According to DFT-PBEsol, a neutral titanium-site vacancy in titanium vanadium germanide (TiVGe$_{4}$) (space group #22) (36 atoms/cell) has a D(E) averaged from about 0.4 eV below to about 0.4 eV above E$_{F}$ of 0.456 states/eV per atom. At the r2SCAN+SOC level, a neutral carbon-site vacancy in Zr$_{2}$CN (space group #47) (biaxially strained by +3% in the (100) plane ({110} in cubic notation), cell of 32 atoms, elemental reference states) (remark: doubtful: it includes the strain energy of another functional's geometry) shows a formation energy E$_{f}$ of 1.54 eV. According to DFT-PBEsol, the (100) surface of indium gallium arsenide (InGaAs$_{2}$) (space group #31) (8.3-Å-thick slab) has a surface energy σ of 0.57 J/m^2. At the DFT (LDA) level, the (100) surface of WGeSi (space group #107) (8.2-Å-thick slab) shows a D(E) averaged from about 0.2 eV below to about 0.2 eV above E$_{F}$ of 0.549 states/eV per atom. At the DFT-PBEsol level, a copper dopant on a cadmium site in sphalerite-type CdTe (site fraction 1/16) shows a cell parameter a of 6.439 angstrom, an average of the 4 shortest interatomic distances from the doping site of 2.559 angstrom and a ΔV/V (per-atom volumes) of -2.282 %. According to DFT-PBEsol, a phosphorus dopant on a silicon site (site 6 of 7) in Ge$_{3}$Si$_{7}$ (space group #8) (site fraction 1/21) (remark: doubtful: it includes the strain energy of another functional's geometry) has a substitution energy of 0.24 eV. According to DFT-r2SCAN, Ge9Si25P2 (space group Cm) (middle pair) has a closest separation of the P atom pair of 3.792 angstrom. At the DFT-PBEsol level, a neutral interstitial lithium atom in hafnium zirconium titanium oxide (Hf$_{2}$ZrTiO$_{8}$) (space group #35) (24-atom supercell, referenced to the pure elements) (remark: doubtful: it includes the strain energy of another functional's geometry) shows a formation energy E$_{f}$ of -0.94 eV. According to LAK, a neutral platinum-on-silicon antisite defect in platinum palladium silicide (PtPdSi) (space group #119) (24-atom supercell, referenced to the pure elements) (remark: doubtful: it includes the strain energy of another functional's geometry) has a formation energy E$_{f}$ of 3.27 eV. At the DFT-PBE level, the (100) surface of Ru$_{2}$GeSi (space group #4) (9.6-Å-thick slab) shows a workfunction of 4.58 eV. At the MACE-MPA-0 (machine-learned potential) level, the (11$\bar{2}$0) surface of magnesium zinc oxide (MgZnO$_{2}$) (space group #156) (6.6-Å-thick slab) shows a surface energy σ of 1.13 J/m^2. Experiment gives the (111) surface of SrF2 (Fm-3m) a surface energy of 0.43 J/m² (single crystal, (111) face, cleavage). At the PBE+D4 level, the (111) surface of cubic SrF$_{2}$ (13.3-Å-thick slab) (remark: doubtful: it includes the strain energy of another functional's geometry) shows a surface energy σ of 0.41 J/m^2. At the DFT-PBE level, the (11-20) surface of Si3Ge2Sn (space group P3m1) (8.1 Å film, hydrogen-capped) shows an ionization potential (IP) of 4.60 eV. At the DFT-r2SCAN level, the Ca-Cu-Al-Sn compound Ca$_{6}$Cu$_{3}$Al$_{19}$Sn$_{2}$ (space group #3) (dopants far apart) shows a D(E) averaged from about 0.4 eV below to about 0.4 eV above E$_{F}$ of 0.250 states/eV per atom. At the PBE+D3(BJ) level, a two-dimensional structure of RuOCl$_{2}$ (space group #71) (1L nanosheet) shows a ΔE$_{f}$ of -0.78 eV/atom. At the DFT (LDA) level, the Hf-Ga compound HfGa (space group #187) shows a D(E) averaged from about 0.2 eV below to about 0.2 eV above E$_{F}$ of 1.069 states/eV per atom and a Fermi-surface average of v$_{F}$ of 3.883 10⁵ m/s. According to DFT-PBEsol, the (10-10) surface of MgS (space group P63mc) (10.5 Å film) (remark: doubtful: it includes the strain energy of another functional's geometry) has a surface energy σ of 0.90 J/m^2. At the HSE03 level, a neutral oxygen interstitial in magnesium zinc oxide (MgZn$_{5}$O$_{6}$) (space group #156) (36 atoms/cell) shows a calculated maximum gap around the Fermi energy of 2.330 eV and a calculated HOMO-LUMO gap of 2.330 eV. At the r2SCAN+SOC level, the (11$\bar{2}$0) surface of Nb-Al-Mo compound NbAlMo (space group #156) (9.0-Å-thick slab) (remark: doubtful: it includes the strain energy of another functional's geometry) shows a surface energy σ of 2.31 J/m^2. At the DFT-PBEsol level, an indium dopant on a zinc site in ZnHgSeTe (space group #160) (site fraction 1/7) shows a cell parameter a of 4.347 angstrom, a c of 21.27 angstrom, an average of the 4 shortest interatomic distances from the doping site of 2.768 angstrom and a ΔV/V (per-atom volumes) of 2.606 %. According to PET-MAD-S 1.6 (machine-learned potential), a sulfur dopant on an arsenic site (next to 2 Cd and 2 Sb) in Cd$_{2}$SbTaAs$_{4}$ (space group #25) (site fraction 1/16) has a substitution energy of -0.87 eV. At the optB88-vdW level, a sheet of Ga2TeSe (space group R3m) (3 layers) (remark: doubtful) shows an ionization potential (IP) of 4.52 eV. At the DFT-PBEsol level, the Pd-Ni compound PdNi (space group #12) shows a shortest interatomic contact of 2.466 angstrom. At the RPBE level, a neutral indium-on-arsenic antisite defect in In$_{2}$PAs (space group #115) (32-atom supercell, referenced to the pure elements) (remark: doubtful: it includes the strain energy of another functional's geometry) shows a formation energy E$_{f}$ of 2.28 eV. According to DFT-HSE06, a two-dimensional structure of Sn$_{2}$Si$_{2}$S$_{4}$Te$_{3}$Se (remark: doubtful: this k-mesh is coarse for a metal) has a workfunction of 4.86 eV. According to DFT-PBE, yttrium nickel platinum antimonide (Y$_{2}$NiPtSb$_{2}$) (space group #115) has a V/N of 22.9 Å3/atom. According to DFT-PBE, a neutral arsenic-on-antimony antisite defect in Ga$_{4}$As$_{3}$Sb (space group #160) (32 atoms/cell) has an average outward breathing displacement of the defect's nearest neighbours of -0.110 angstrom and a maximum change in position of a host atom of 0.124 angstrom. According to DFT-PBEsol, Sn$_{3}$ZrAsTe$_{7}$ (space group #8) (dopants far apart) (remark: doubtful) has an E(pair) − E(isolated defects) of -0.007 eV. According to PBE+D3, the (010) surface of indium gallium aluminum arsenide (InGaAlAs$_{3}$) (space group #8) (6.2-Å-thick slab) (remark: doubtful: it includes the strain energy of another functional's geometry) has a surface energy σ of 0.80 J/m^2. In experiments on Ta2O5 (phase not stated), the electron affinity is 3.3 eV. According to DFT-PBE, the (010) surface of tantalum oxide (Ta$_{2}$O$_{5}$) (space group #65) (6.6-Å-thick slab) has an electron affinity (EA) of 3.71 eV. According to MACE-MPA-0 (machine-learned potential), Ga$_{5}$AsSb$_{4}$ (space group #44) has a V/N of 28.6 Å3/atom. According to DFT-r2SCAN, the (100) surface of BaH2 (space group Pnma) (9.9 Å film) has an electron affinity (EA) of 1.73 eV.